Calculated properties

Q: What does r2SCAN give for Bi₂CaInO₆ in R3?
A: The 15 component of the elastic stiffness tensor in Voigt notation is 1.6 GPa.

Task: estimate the r2SCAN result for Al₄ZnZr in Cmmm.
Answer: mean Bader charge on zirconium atoms 0.95 e, mean Bader charge on zinc atoms -0.61 e and mean Bader charge on aluminum atoms -0.08 e

Task: estimate the r2SCAN+rVV10 result for La₆S₂SeTe₃ in C2/m.
Answer: atomic volume 29.8 Å^3/atom

Task: estimate the HSE06 result for ErK₄Se₈Tb₃ in R-3m (remark: 4f levels left out).
Answer: calculated energy gap 2.68 eV

Task: estimate the r2SCAN+rVV10 result for C24H24MnN2O8 in P-1.
Answer: number of electrons in occupied 2p states per N atom 3.3, occupied N 2p band center relative to the valence band maximum -5.53 eV, number of electrons in occupied 1s states per H atom 0.6, occupied H 1s band center relative to the valence band maximum -7.74 eV, number of electrons in occupied 3d states per Mn atom 5.2 and occupied Mn 3d band center relative to the valence band maximum -1.84 eV

Task: estimate the r2SCAN result for Ga₃Ni₁₂Pt in P4/mmm.
Answer: mean Bader charge on nickel atoms -0.06 e, mean Bader charge on platinum atoms -0.65 e and mean Bader charge on gallium atoms 0.44 e

Task: estimate the r2SCAN result for PtRh in R-3m.
Answer: real dielectric function ε1(633 nm) -34 and ε2 at 633 nm 25

Q: What does r2SCAN give for V5Rh6Ga in Immm?
A: The shear modulus is 110 GPa, the modulus of elasticity is 284 GPa, the Poisson ratio is 0.29, the density ρ is 9.62 g/cc, the inverse volume compressibility is 227 GPa and the A^U is 0.51.